DFT results

At the PET-OMat-S (machine-learned potential) level, ordered CdS0.75Te0.25 (Pmm2, orthorhombic) shows an elastic-constant Debye temperature TD of 198.8 K.